Q: What does rev-vdW-DF2//r2SCAN+rVV10 give for the reaction O-H* + Hf(NMe2)4 → O-Hf(NMe2)3* + HNMe2 (Hf(NMe2)4 = tetrakis(dimethylamido)hafnium) at a full inhibitor layer of (dimethylamino)trimethylsilane (bound by SiMe3(NMe2) + H* → SiC3H9* + C2H7N; 2.7 per nm²) on amorphous Al2O3 with 7.2 OH per nm² (1.11 nm² cell) (remark: not checked against measurements; one patch of a glass that a learned potential made; the slab has a lower form)?
A: The energy of the transition state with respect to the separated reactants is 1.35 eV, the activation barrier from the adsorbed state is 2.04 eV, the E(adsorbed products) − E(separated reactants) is 0.92 eV and the ΔE, separated reactants → separated products is 0.92 eV.

Task: estimate the optB88-vdW//r2SCAN+rVV10 result for the reaction O-H* + MoO2Cl2 → O-MoO2Cl* + HCl at a full inhibitor layer of pyridine (bound by pyridine → pyridine*; 2.1 per nm²), less one molecule per cell, on amorphous SiO2 with 4.1×10¹⁴ OH/cm² (1.45 nm² cell) (remark: not checked against measurements; one patch of a glass that a learned potential made; the slab has a lower form).
Answer: energy of the transition state with respect to the separated reactants -0.25 eV, activation barrier from the adsorbed state 0.95 eV, E(adsorbed products) − E(separated reactants) -0.44 eV and ΔE, separated reactants → separated products -0.07 eV